Formula  Space group  System  Theory  Remark  Energy of formation [eV]
Ga6AlAs4Sb3  Cm  neutral Ga vacancy (site 6 of 6), 42-atom cell, from the pure elements  DFT-LDA  doubtful: it includes the strain energy of another functional's geometry  2.78
Sn2Ge5Se2Te5  Cm, no. 8  neutral tin-on-germanium antisite (Sn_{Ge}) (site 4 of 5), 42-atom supercell, elemental reference states  PET-MAD-S 1.6 (machine-learned potential)  -  -0.38
Fe2PtNi  I4/mmm, no. 139  neutral iron vacancy defect (v_{Fe}), 32-atom supercell, elemental reference states  DFT (r2SCAN)  -  1.70
Hf6O  R-3  neutral H interstitial, 28-atom cell, O-rich  SevenNet-0 (machine-learned potential)  -  -0.55
Cd5ZnS5Te  P3m1, no. 156  neutral cadmium vacancy defect (v_{Cd}) (site 5 of 5), 36-atom supercell, elemental reference states  DFT (r2SCAN)  -  1.83
Ba2Au4In3Sb  P-4m2, no. 115  neutral barium vacancy defect (v_{Ba}), 30-atom supercell, elemental reference states  DFT (PBEsol)  doubtful: it relaxed to a cell whose proportions differ from the given one's by over 8%  3.33
HfNb3WC5  R3m  neutral Hf-on-Nb antisite (site 1 of 3), 40-atom cell, from the pure elements  SevenNet-l3i5 (machine-learned potential)  -  -1.35
Pt2GeSi2  P-1, no. 2  neutral silicon vacancy defect (v_{Si}) (5-fold site), 30-atom supercell, elemental reference states  DFT (PBEsol)  -  2.05
MgSn4Te5  C2/m, no. 12  neutral tin vacancy defect (v_{Sn}) (site 1 of 2), 30-atom supercell, elemental reference states  DFT (PBEsol)  -  0.80
ordered Ta0.5Nb2.5Ir  P-4m2, no. 115  neutral niobium vacancy defect (v_{Nb}) (site 1 of 2), 32-atom supercell, elemental reference states  hybrid DFT (HSE06)  doubtful: it includes the strain energy of another functional's geometry  3.79
Ti4Mo  P-1, no. 2  neutral titanium vacancy defect (v_{Ti}) (next to 4 Mo and 10 Ti), in the titanium-rich limit, using a cell of 30 atoms  DFT (PBEsol)  -  0.58
InAlP2  Pmm2  neutral P vacancy (site 5 of 6), 24-atom cell, from the pure elements  AM05  doubtful: it includes the strain energy of another functional's geometry  3.05
TaSn3SSe7  Pm, no. 6  neutral interstitial oxygen atom (O_{i}), 24-atom supercell, elemental reference states  HSE06+D3(BJ)  doubtful: it includes the strain energy of another functional's geometry  -1.24
VMoIr6  P-6m2, no. 187  neutral interstitial oxygen atom (O_{i}), 24-atom supercell, elemental reference states  hybrid DFT (HSE06)  doubtful: it includes the strain energy of another functional's geometry  1.80
Ti3Pt2PdZn2Al  Amm2, no. 38  neutral platinum vacancy defect (v_{Pt}), 27-atom supercell, elemental reference states  DFT (PBEsol)  -  3.87
CaMgAl4  F-43m, no. 216  neutral aluminum-on-magnesium antisite (Al_{Mg}), 48-atom supercell, elemental reference states  PET-MAD-S 1.6 (machine-learned potential)  -  0.62
Ta7Mo  Pmmm  neutral Mo-on-Ta antisite (site 4 of 5), 32-atom cell, Mo-rich  hybrid DFT (HSE06)  doubtful: it includes the strain energy of another functional's geometry  -0.25
ordered Hf0.375Zr0.375Ti0.25N  Cm, no. 8  neutral nitrogen vacancy defect (v_{N}) (next to 2 Ti and 4 Zr), 48-atom supercell, elemental reference states  r2SCAN+SOC  -  3.35
La2PdCu3Al4  P-4m2, no. 115  neutral lanthanum-on-palladium antisite (La_{Pd}), 40-atom supercell, elemental reference states  DFT-LDA  doubtful: it includes the strain energy of another functional's geometry  2.00
La2Pt3NiSi4  P-4m2, no. 115  neutral platinum-on-lanthanum antisite (Pt_{La}), 30-atom supercell, elemental reference states  PET-OMAD-S (machine-learned potential)  -  3.32
C3Se2Cl4  P21/m  neutral Cl vacancy (site 3 of 3), 36-atom cell, from the pure elements  DFT-LDA  doubtful: it includes the strain energy of another functional's geometry  3.19
Zn7Al  Fm-3m, no. 225  neutral aluminum-on-zinc antisite (Al_{Zn}) (next to 2 Al and 10 Zn), in the aluminum-rich limit, using a cell of 32 atoms  PET-OMAD-S (machine-learned potential)  -  0.07
YIn7  Fm-3m  neutral In vacancy (next to 10 In and 2 Y), 32-atom cell, Y-rich  MACE-MPA-0 (machine-learned potential)  -  0.43
LaRu2Ga3  P6/mmm, no. 191  neutral ruthenium vacancy defect (v_{Ru}), 36-atom supercell, elemental reference states  TM  doubtful: it includes the strain energy of another functional's geometry  0.84